Computed values

According to DFT (PBE), GaSb (space group Pmmn) has an energy of formation of 0.0 eV/atom. Measurements on GaSb (F-43m) find a formation enthalpy of -41.86 kJ/mol (298 K).
At the MACE-MPA-0 (machine-learned potential) level, Cd2Zn3SeTe4 (space group R3m) (-2.4% uniaxial strain along [1-100]) shows an energy relative to the unstrained cell of 2.627 meV/atom and a uniaxial stress, positive in tension of -1.100 GPa.